DFT results

ilmenite CdO3Sn in R-3, (10-10) biaxial strain, ε = -1.2%; PBEsol; strain-induced change in total energy 2.383 meV atom⁻¹; avg. in-plane stress (+ = tension) -2.461 GPa
CY2 in Cmcm; AM05 (remark: doubtful: it includes the strain energy of another functional's geometry); structural energy difference relative to the R-3m form 89.93 meV atom⁻¹
Cd6Zn2SSe7 in P3m1, +4.5% biaxial strain in the (0001) plane; Stillinger-Weber (force field); mean atomic volume 27.5 Å³/atom
Mg5STe4 in Imm2; revPBE0; computed Eg (direct) 3.641 eV
1T-HfSe2, 1.5 GPa; HSE06+D3(BJ); mean atomic volume 22.7 Å³/atom
Pb3Se4Sn in R-3m; GFN1-xTB (tight binding); frequency of the lowest Γ-point optical mode (negative values denote imaginary frequencies) 28.53 1/cm
AgCdIrH6 in F-43m; BLYP+D3(BJ)+SOC; directionally averaged hole effective mass (harmonic mean) 1.183 m_0; c11 92.10 GPa; c12 67.72 GPa; c44 -3.11 GPa
HfN4Zr3 in Pm-3m; LDA; density of states N(E) averaged over approximately EF ± 0.2 eV 0.330 states/eV per atom